Relaxed structures from a DFT study of interstitial Ni at the threading edge (a-type) dislocation in GaN (P63mc)

They can include metastable forms and reference structures, such as a clean host or a free molecule. Learned potentials proposed many of the starting structures, and made any amorphous part.

The defect in the dipole's cell (Ga340N340Ni, charge -1, net moment 1 μB), relaxed in r2SCAN:
681
Lattice="27.1075 0 -0.0001 1.6682 27.6389 -0.0003 0 0 10.3674" pbc="T T T"
Ga 19.434 0.162 0.001
Ga 16.043 0.333 0.007
Ga 12.649 0.538 0.004
Ga 5.908 0.702 0
Ga 9.266 0.703 0.002
Ga 17.814 2.938 0
Ga 14.459 3.099 0.001
Ga 4.132 3.289 -0.001
Ga 11.052 3.31 0
Ga 7.596 3.468 0.001
Ga 18.039 8.44 0
Ga 21.159 8.381 0
Ga 24.289 8.404 -0.001
Ga 27.399 8.515 -0.001
Ga 14.956 8.576 0
Ga 19.642 11.194 0.001
Ga 22.707 11.163 0
Ga 16.611 11.33 0.001
Ga 21.182 13.939 -0.001
Ga 18.173 14.079 0.001
Ga 15.193 14.287 -0.001
Ga 12.216 14.505 -0.001
Ga 22.705 16.654 0.008
Ga 19.714 16.789 0.01
Ga 16.762 17.046 -0.001
Ga 13.768 17.24 0.002
Ga 10.724 17.369 0.001
Ga 18.41 19.774 0.016
Ga 15.396 19.973 0.005
Ga 12.318 20.105 0.003
Ga 9.201 20.166 0.001
Ga 17.275 22.635 0.018
Ga 14.055 22.801 0.003
Ga 10.834 22.895 0.001
Ga 22.764 25.007 0.011
Ga 19.278 25.211 0.032
Ga 15.89 25.413 0.006
Ga 9.243 25.639 0
Ga 12.549 25.576 0.002
Ga 21.273 19.325 0.071
Ga 20.419 22.47 0.053
N 21.159 8.385 1.95
N 24.291 8.409 1.948
N 27.402 8.525 1.946
N 14.949 8.592 1.949
N 3.335 8.739 1.938
N 11.934 8.805 1.937
N 6.162 9.147 1.892
N 9.118 9.191 1.887
N 19.647 11.207 1.943
N 22.706 11.174 1.94
N 16.618 11.348 1.944
N 25.758 11.259 1.939
N 1.656 11.46 1.936
N 13.626 11.549 1.94
N 4.589 11.773 1.923
N 10.693 11.825 1.923
N 7.636 11.92 1.918
N 21.187 13.959 1.931
N 24.214 13.987 1.93
N 18.185 14.101 1.939
N 27.205 14.184 1.93
N 15.204 14.308 1.941
N 3.062 14.458 1.931
N 12.228 14.525 1.936
N 6.1 14.622 1.931
N 9.182 14.643 1.933
N 22.705 16.697 1.925
N 19.726 16.832 1.936
N 25.67 16.884 1.913
N 16.766 17.065 1.938
N 1.525 17.171 1.93
N 4.562 17.342 1.935
N 13.772 17.258 1.942
N 7.643 17.411 1.939
N 10.726 17.381 1.941
N 21.289 19.546 1.878
N 24.104 19.545 1.868
N 18.393 19.807 1.938
N 27.022 19.877 1.919
N 15.383 19.988 1.943
N 2.966 20.053 1.933
N 12.311 20.114 1.946
N 6.073 20.15 1.941
N 9.199 20.17 1.945
N 20.436 22.458 1.89
N 24.988 22.479 1.893
N 28.258 22.693 1.93
N 4.385 22.832 1.944
N 19.439 0.138 1.971
N 22.788 0.139 1.968
N 16.04 0.312 1.971
N 26.208 0.318 1.96
N 2.512 0.512 1.961
N 12.645 0.513 1.968
N 5.906 0.682 1.968
N 9.262 0.686 1.971
N 17.816 2.918 1.966
N 21.124 2.865 1.963
N 24.44 2.908 1.962
N 0.713 3.058 1.962
N 14.455 3.076 1.966
N 4.132 3.256 1.967
N 11.049 3.281 1.97
N 7.594 3.46 1.982
N 19.517 5.626 1.959
N 22.763 5.613 1.958
N 16.256 5.716 1.962
N 26.035 5.682 1.959
N 2.257 5.839 1.962
N 12.943 5.885 1.965
N 5.677 6.11 1.974
N 9.528 6.161 1.974
N 18.037 8.449 1.95
N 17.259 22.629 1.957
N 14.041 22.797 1.954
N 7.611 22.902 1.951
N 10.828 22.89 1.954
N 22.783 24.96 1.984
N 19.271 25.195 1.99
N 26.288 25.214 1.955
N 2.585 25.421 1.953
N 15.878 25.395 1.965
N 5.932 25.572 1.957
N 9.24 25.624 1.961
N 12.542 25.561 1.963
Ga 19.461 1.992 2.593
Ga 22.782 1.994 2.591
Ga 16.101 2.145 2.597
Ga 26.16 2.152 2.591
Ga 2.461 2.345 2.594
Ga 12.712 2.349 2.598
Ga 5.893 2.535 2.599
Ga 9.295 2.541 2.6
Ga 21.135 4.709 2.592
Ga 17.866 4.763 2.593
Ga 24.41 4.751 2.591
Ga 0.626 4.89 2.592
Ga 14.559 4.91 2.594
Ga 4.021 5.087 2.598
Ga 11.174 5.115 2.598
Ga 7.586 5.319 2.636
Ga 19.578 7.469 2.594
Ga 22.732 7.456 2.593
Ga 25.885 7.521 2.593
Ga 16.443 7.556 2.595
Ga 1.901 7.661 2.595
Ga 13.349 7.706 2.596
Ga 4.932 7.87 2.596
Ga 10.346 7.915 2.594
Ga 21.167 10.224 2.594
Ga 24.255 10.246 2.592
Ga 18.092 10.29 2.595
Ga 15.057 10.436 2.594
Ga 27.321 10.363 2.592
Ga 3.227 10.577 2.589
Ga 12.063 10.643 2.59
Ga 6.147 10.94 2.589
Ga 9.145 10.974 2.588
Ga 19.651 13.04 2.593
Ga 22.706 13.003 2.59
Ga 25.759 13.089 2.588
Ga 16.638 13.191 2.593
Ga 1.657 13.298 2.586
Ga 13.651 13.393 2.59
Ga 4.622 13.585 2.589
Ga 10.678 13.633 2.592
Ga 7.646 13.717 2.59
Ga 21.179 15.779 2.589
Ga 24.228 15.804 2.588
Ga 18.189 15.94 2.596
Ga 27.225 16.014 2.58
Ga 15.217 16.154 2.591
Ga 3.087 16.285 2.586
Ga 6.118 16.439 2.59
Ga 12.221 16.352 2.593
Ga 9.18 16.46 2.592
Ga 22.652 18.511 2.588
Ga 19.802 18.689 2.607
Ga 25.65 18.695 2.565
Ga 16.843 18.912 2.592
Ga 1.49 19.005 2.581
Ga 13.819 19.094 2.593
Ga 4.543 19.17 2.586
Ga 7.642 19.237 2.59
Ga 10.744 19.209 2.592
Ga 18.855 21.609 2.586
Ga 26.732 21.69 2.561
Ga 15.613 21.813 2.59
Ga 2.81 21.877 2.575
Ga 12.414 21.944 2.589
Ga 6.017 21.98 2.584
Ga 9.218 22.002 2.588
Ga 20.935 24.121 2.619
Ga 24.612 24.276 2.58
Ga 17.519 24.44 2.591
Ga 28.048 24.507 2.579
Ga 14.173 24.625 2.591
Ga 4.295 24.661 2.583
Ga 7.598 24.737 2.588
Ga 10.878 24.725 2.59
Ga 22.77 26.848 2.593
Ga 19.366 27.012 2.605
Ga 26.206 27.048 2.585
Ga 2.517 27.249 2.587
Ga 15.968 27.222 2.596
Ga 5.909 27.411 2.59
Ga 12.59 27.401 2.594
Ga 9.253 27.468 2.593
Ga 7.653 8.436 2.718
Ga 23.813 21.21 2.683
N 24.411 4.769 4.55
N 16.453 7.549 4.541
N 19.581 7.466 4.542
N 22.731 7.455 4.541
N 25.879 7.52 4.538
N 1.885 7.655 4.533
N 13.372 7.691 4.535
N 4.903 7.848 4.524
N 10.385 7.886 4.522
N 7.66 8.145 4.512
N 21.167 10.211 4.536
N 24.259 10.235 4.534
N 18.089 10.273 4.537
N 27.328 10.349 4.532
N 15.052 10.415 4.536
N 3.24 10.557 4.528
N 12.057 10.621 4.529
N 6.165 10.895 4.507
N 9.134 10.933 4.504
N 19.644 13.019 4.53
N 22.71 12.987 4.527
N 25.769 13.076 4.526
N 16.626 13.166 4.534
N 1.679 13.274 4.526
N 13.636 13.367 4.533
N 4.642 13.559 4.521
N 10.665 13.608 4.523
N 7.65 13.694 4.518
N 21.177 15.753 4.516
N 24.228 15.8 4.518
N 18.182 15.915 4.532
N 27.246 15.989 4.517
N 15.202 16.125 4.534
N 3.106 16.262 4.524
N 12.208 16.33 4.532
N 6.127 16.422 4.526
N 9.176 16.443 4.529
N 22.636 18.522 4.51
N 19.794 18.648 4.536
N 25.667 18.674 4.49
N 16.823 18.878 4.531
N 1.503 18.985 4.522
N 13.808 19.075 4.538
N 4.551 19.158 4.53
N 7.643 19.228 4.534
N 10.739 19.198 4.537
N 23.743 21.298 4.506
N 18.739 21.613 4.537
N 26.76 21.697 4.516
N 15.583 21.812 4.548
N 2.825 21.881 4.532
N 12.404 21.945 4.546
N 6.022 21.983 4.54
N 9.216 22.004 4.544
N 24.634 24.317 4.547
N 28.054 24.536 4.544
N 4.298 24.683 4.546
N 7.599 24.753 4.55
N 26.215 27.093 4.55
N 19.459 2.011 4.56
N 22.787 2.018 4.556
N 16.105 2.164 4.56
N 26.164 2.189 4.552
N 2.463 2.382 4.556
N 12.711 2.38 4.562
N 5.894 2.56 4.567
N 9.292 2.565 4.569
N 21.136 4.721 4.551
N 17.869 4.775 4.553
N 0.623 4.916 4.55
N 14.567 4.926 4.554
N 4.018 5.116 4.56
N 11.18 5.14 4.562
N 7.59 5.33 4.594
N 20.979 24.116 4.596
N 17.513 24.477 4.558
N 14.169 24.647 4.556
N 10.876 24.74 4.552
N 22.776 26.869 4.567
N 19.378 27.015 4.571
N 2.521 27.288 4.55
N 15.965 27.257 4.56
N 5.912 27.44 4.555
N 12.587 27.427 4.56
N 9.253 27.49 4.558
Ga 24.086 19.552 5.133
Ga 25.028 22.49 5.133
Ga 19.435 0.147 5.184
Ga 22.786 0.159 5.178
Ga 16.053 0.315 5.188
Ga 26.209 0.355 5.18
Ga 2.514 0.546 5.182
Ga 12.651 0.538 5.187
Ga 5.909 0.703 5.184
Ga 9.267 0.704 5.186
Ga 17.816 2.933 5.184
Ga 21.122 2.877 5.182
Ga 24.44 2.93 5.18
Ga 0.712 3.09 5.181
Ga 14.462 3.093 5.184
Ga 4.133 3.291 5.183
Ga 11.053 3.31 5.184
Ga 7.596 3.469 5.185
Ga 19.518 5.632 5.182
Ga 22.761 5.622 5.181
Ga 16.263 5.722 5.18
Ga 26.03 5.695 5.178
Ga 2.25 5.854 5.175
Ga 12.954 5.891 5.175
Ga 5.681 6.135 5.172
Ga 9.528 6.191 5.17
Ga 18.04 8.442 5.184
Ga 21.159 8.383 5.183
Ga 24.288 8.406 5.182
Ga 27.398 8.517 5.182
Ga 14.957 8.577 5.184
Ga 3.329 8.721 5.182
Ga 11.947 8.782 5.182
Ga 6.199 9.092 5.163
Ga 9.095 9.136 5.159
Ga 19.644 11.2 5.184
Ga 22.706 11.169 5.183
Ga 16.614 11.334 5.184
Ga 25.761 11.251 5.181
Ga 1.667 11.441 5.179
Ga 13.621 11.528 5.182
Ga 4.611 11.745 5.176
Ga 10.679 11.797 5.177
Ga 7.64 11.896 5.175
Ga 21.184 13.958 5.182
Ga 24.213 13.99 5.178
Ga 18.181 14.094 5.183
Ga 27.219 14.165 5.176
Ga 15.196 14.288 5.182
Ga 3.081 14.436 5.177
Ga 12.217 14.504 5.183
Ga 6.111 14.606 5.179
Ga 9.179 14.627 5.181
Ga 22.677 16.738 5.163
Ga 19.74 16.853 5.172
Ga 25.676 16.873 5.169
Ga 16.768 17.048 5.182
Ga 1.536 17.15 5.173
Ga 13.77 17.24 5.184
Ga 4.57 17.328 5.179
Ga 7.646 17.4 5.182
Ga 10.725 17.368 5.184
Ga 18.414 19.795 5.162
Ga 21.284 19.789 5.201
Ga 27.012 19.863 5.158
Ga 2.966 20.045 5.175
Ga 15.396 19.975 5.185
Ga 6.075 20.146 5.181
Ga 12.317 20.106 5.186
Ga 9.202 20.166 5.184
Ga 20.635 22.139 5.197
Ga 17.269 22.637 5.172
Ga 28.271 22.702 5.164
Ga 4.391 22.843 5.176
Ga 14.046 22.802 5.184
Ga 7.615 22.91 5.181
Ga 10.832 22.896 5.184
Ga 22.761 24.963 5.18
Ga 19.311 25.135 5.182
Ga 26.287 25.256 5.175
Ga 15.892 25.414 5.186
Ga 2.586 25.453 5.177
Ga 5.935 25.594 5.181
Ga 9.244 25.64 5.184
Ga 12.549 25.577 5.185
N 24.149 19.5 7.046
N 22.79 0.14 7.15
N 26.211 0.321 7.144
N 2.513 0.514 7.145
N 17.816 2.917 7.149
N 21.123 2.863 7.146
N 24.44 2.908 7.145
N 0.713 3.059 7.145
N 14.457 3.073 7.15
N 19.516 5.625 7.143
N 22.763 5.613 7.141
N 16.257 5.715 7.145
N 26.035 5.682 7.142
N 2.257 5.839 7.146
N 12.944 5.884 7.148
N 18.037 8.449 7.134
N 21.159 8.385 7.133
N 24.29 8.409 7.132
N 27.403 8.525 7.129
N 14.949 8.592 7.132
N 3.336 8.739 7.122
N 11.934 8.804 7.121
N 6.163 9.146 7.076
N 9.119 9.191 7.071
N 19.648 11.208 7.126
N 22.706 11.174 7.124
N 25.758 11.258 7.122
N 16.619 11.35 7.128
N 1.657 11.458 7.12
N 13.627 11.549 7.124
N 4.589 11.772 7.107
N 10.693 11.825 7.107
N 7.636 11.92 7.102
N 21.188 13.96 7.116
N 24.214 13.986 7.111
N 18.189 14.107 7.122
N 27.209 14.178 7.114
N 15.205 14.309 7.125
N 3.063 14.457 7.115
N 12.229 14.525 7.12
N 6.101 14.622 7.115
N 9.183 14.642 7.116
N 22.702 16.692 7.085
N 19.741 16.843 7.108
N 25.681 16.873 7.102
N 16.77 17.067 7.124
N 1.529 17.168 7.113
N 4.564 17.342 7.119
N 13.775 17.258 7.125
N 7.644 17.41 7.122
N 10.728 17.381 7.125
N 18.395 19.806 7.107
N 27.039 19.878 7.101
N 15.386 19.989 7.127
N 2.976 20.055 7.117
N 12.313 20.114 7.13
N 6.077 20.151 7.125
N 9.201 20.171 7.129
N 25.083 22.507 7.089
N 17.252 22.638 7.134
N 28.284 22.698 7.119
N 4.394 22.834 7.13
N 14.039 22.799 7.139
N 7.614 22.903 7.135
N 10.828 22.891 7.138
N 26.294 25.225 7.14
N 2.589 25.425 7.137
N 15.879 25.395 7.149
N 5.934 25.574 7.141
N 9.24 25.625 7.145
N 12.542 25.562 7.147
N 19.439 0.134 7.156
N 16.044 0.304 7.153
N 12.646 0.512 7.152
N 5.907 0.683 7.152
N 9.262 0.686 7.155
N 4.133 3.257 7.151
N 11.05 3.28 7.154
N 7.594 3.46 7.166
N 5.678 6.11 7.158
N 9.529 6.161 7.158
N 21.326 19.64 7.212
N 20.503 22.389 7.218
N 22.784 24.96 7.16
N 19.277 25.172 7.15
Ga 22.689 18.48 7.736
Ga 19.8 18.677 7.744
Ga 23.882 21.217 7.735
Ga 18.789 21.605 7.746
Ga 19.46 1.99 7.776
Ga 22.783 1.996 7.773
Ga 16.103 2.142 7.778
Ga 26.161 2.155 7.775
Ga 2.461 2.346 7.778
Ga 12.712 2.348 7.781
Ga 5.893 2.536 7.783
Ga 9.295 2.542 7.783
Ga 21.135 4.709 7.776
Ga 17.866 4.762 7.776
Ga 24.41 4.752 7.775
Ga 0.627 4.891 7.776
Ga 14.56 4.909 7.777
Ga 4.021 5.087 7.782
Ga 11.175 5.115 7.782
Ga 7.586 5.319 7.82
Ga 19.578 7.468 7.778
Ga 22.732 7.455 7.777
Ga 25.885 7.521 7.776
Ga 16.443 7.556 7.779
Ga 1.901 7.66 7.778
Ga 13.35 7.706 7.779
Ga 4.933 7.87 7.78
Ga 10.346 7.915 7.778
Ga 21.167 10.223 7.777
Ga 24.255 10.246 7.775
Ga 18.093 10.29 7.778
Ga 15.058 10.437 7.777
Ga 27.321 10.363 7.775
Ga 3.228 10.576 7.773
Ga 12.064 10.643 7.773
Ga 6.147 10.939 7.773
Ga 9.146 10.974 7.772
Ga 19.651 13.04 7.774
Ga 22.707 13.002 7.771
Ga 25.759 13.088 7.77
Ga 16.64 13.193 7.775
Ga 1.66 13.295 7.77
Ga 13.653 13.393 7.774
Ga 4.623 13.584 7.773
Ga 10.679 13.633 7.775
Ga 7.648 13.717 7.774
Ga 21.184 15.778 7.767
Ga 24.228 15.802 7.76
Ga 18.198 15.946 7.768
Ga 27.233 16.006 7.765
Ga 15.22 16.154 7.774
Ga 3.091 16.284 7.769
Ga 6.12 16.439 7.774
Ga 12.223 16.352 7.776
Ga 9.181 16.459 7.775
Ga 25.683 18.681 7.755
Ga 16.846 18.912 7.771
Ga 1.503 19.003 7.761
Ga 13.821 19.094 7.775
Ga 4.549 19.169 7.77
Ga 7.644 19.237 7.774
Ga 10.746 19.209 7.776
Ga 26.769 21.691 7.755
Ga 15.605 21.814 7.768
Ga 2.823 21.878 7.763
Ga 12.413 21.944 7.774
Ga 6.022 21.98 7.769
Ga 9.22 22.002 7.773
Ga 20.926 24.181 7.767
Ga 24.621 24.284 7.761
Ga 17.515 24.444 7.773
Ga 28.052 24.511 7.761
Ga 14.172 24.626 7.774
Ga 4.297 24.663 7.767
Ga 7.599 24.737 7.772
Ga 10.878 24.725 7.774
Ga 22.776 26.851 7.77
Ga 19.366 27.004 7.772
Ga 26.209 27.054 7.77
Ga 15.967 27.222 7.779
Ga 2.518 27.251 7.772
Ga 5.91 27.412 7.774
Ga 12.59 27.401 7.777
Ga 9.254 27.468 7.776
Ga 7.654 8.436 7.902
Ni 21.616 21.296 8.304
N 23.52 21.274 9.602
N 19.459 2.019 9.742
N 22.789 2.023 9.739
N 16.101 2.174 9.741
N 26.163 2.185 9.736
N 2.462 2.379 9.74
N 12.71 2.38 9.745
N 21.137 4.723 9.734
N 17.868 4.778 9.736
N 24.412 4.77 9.733
N 0.623 4.914 9.734
N 14.565 4.929 9.737
N 4.018 5.115 9.744
N 11.179 5.14 9.745
N 16.451 7.549 9.724
N 19.581 7.466 9.726
N 22.732 7.455 9.725
N 25.88 7.52 9.722
N 1.886 7.653 9.717
N 13.371 7.692 9.718
N 4.903 7.847 9.708
N 10.384 7.886 9.706
N 7.659 8.145 9.696
N 21.167 10.209 9.719
N 24.261 10.233 9.717
N 18.087 10.271 9.72
N 27.331 10.346 9.715
N 15.05 10.413 9.719
N 3.24 10.557 9.712
N 12.056 10.621 9.713
N 6.165 10.895 9.691
N 9.133 10.933 9.688
N 19.64 13.012 9.713
N 22.712 12.98 9.71
N 25.778 13.065 9.708
N 16.62 13.161 9.716
N 1.679 13.276 9.71
N 13.634 13.367 9.716
N 4.642 13.559 9.704
N 10.664 13.609 9.707
N 7.649 13.694 9.702
N 21.175 15.738 9.702
N 24.248 15.769 9.693
N 18.165 15.898 9.706
N 27.243 15.995 9.703
N 15.199 16.125 9.717
N 3.104 16.264 9.708
N 12.207 16.33 9.715
N 6.126 16.423 9.71
N 9.175 16.444 9.713
N 22.711 18.41 9.655
N 19.729 18.59 9.675
N 25.643 18.693 9.684
N 16.828 18.883 9.715
N 1.491 18.988 9.705
N 13.81 19.076 9.721
N 4.545 19.159 9.714
N 7.64 19.229 9.719
N 10.739 19.198 9.721
N 18.791 21.586 9.716
N 26.669 21.689 9.711
N 15.608 21.81 9.729
N 2.794 21.88 9.72
N 12.412 21.944 9.73
N 6.012 21.983 9.725
N 9.216 22.004 9.728
N 20.964 24.244 9.743
N 24.6 24.306 9.729
N 17.522 24.472 9.744
N 28.04 24.528 9.726
N 14.172 24.644 9.739
N 4.292 24.68 9.73
N 10.876 24.739 9.736
N 7.597 24.752 9.733
N 22.778 26.89 9.748
N 19.367 27.047 9.743
N 26.209 27.084 9.736
N 2.518 27.282 9.735
N 15.965 27.256 9.743
N 5.91 27.437 9.739
N 12.587 27.426 9.744
N 9.253 27.489 9.742
N 5.894 2.559 9.751
N 9.292 2.564 9.753
N 7.59 5.33 9.778
Ga 6.198 9.092 10.347
Ga 9.094 9.137 10.343
Ga 24.051 19.56 10.32
Ga 26.999 19.861 10.35
Ga 24.888 22.462 10.309
Ga 28.222 22.694 10.348
Ga 22.788 0.168 10.365
Ga 26.206 0.35 10.365
Ga 2.512 0.543 10.366
Ga 21.123 2.881 10.366
Ga 24.441 2.932 10.364
Ga 0.711 3.088 10.365
Ga 19.518 5.633 10.365
Ga 22.762 5.622 10.365
Ga 16.262 5.723 10.364
Ga 26.03 5.694 10.362
Ga 2.25 5.853 10.359
Ga 12.953 5.893 10.359
Ga 5.68 6.134 10.356
Ga 9.527 6.191 10.354
Ga 3.329 8.721 10.366
Ga 11.947 8.783 10.365
Ga 25.765 11.245 10.366
Ga 1.667 11.442 10.363
Ga 13.62 11.528 10.365
Ga 4.611 11.746 10.36
Ga 10.678 11.798 10.361
Ga 7.64 11.896 10.359
Ga 24.223 13.968 10.365
Ga 27.219 14.168 10.36
Ga 3.081 14.437 10.362
Ga 6.111 14.607 10.363
Ga 9.179 14.628 10.365
Ga 25.67 16.877 10.351
Ga 1.534 17.152 10.358
Ga 4.569 17.329 10.363
Ga 7.645 17.401 10.366
Ga 2.957 20.044 10.36
Ga 6.071 20.146 10.365
Ga 4.374 22.841 10.36
Ga 7.611 22.91 10.365
Ga 26.273 25.241 10.36
Ga 2.577 25.446 10.361
Ga 5.932 25.591 10.364
